First-principles data

[HSE06+BSE] CaCl₆KNaSr (space group R3, no. 146): n at 589 nm including e–h interaction = 1.770
[DFT (r2SCAN)] Ni3Ti-type Pt₃Ti, [0001], [11-20] shear strain component = +3.38%: density of electronic states g(E) within roughly 0.4 eV on either side of the Fermi level = 0.499 states/eV per atom, strain energy per atom = 5.091 meV/atom, τ = 3.146 GPa